Computed values

## ZnInGaO₄ (indium gallium zinc oxide) in R3m, substitutional Au on the In site (Au_In), ordered structural model, uncharged defects at 1 × 10²⁶ m⁻³, orientation-averaged
PBEsol (partly with r²SCAN force constants) + T-matrix and Boltzmann transport results
remark: the same calculation in r2SCAN missed its lab check; the real, disordered material conducts heat much less well
lattice thermal conductivity at 300 K (free paths limited by boundaries to 20 nm): 4.88 W/(m K)
lattice thermal conductivity at 300 K (free paths limited by boundaries to 100 nm): 8.28 W/(m K)
lattice thermal conductivity at 300 K (free paths limited by boundaries to 1000 nm): 13.6 W/(m K)

## HBr adsorbed on the Si-terminated Mo₃Si(110) surface pre-covered by 7.4 Br nm⁻², slab area 1.35 × 10⁻¹⁴ cm² per cell
rev-vdW-DF2 results
Br-H bond length within the adsorbate: 1.45 Å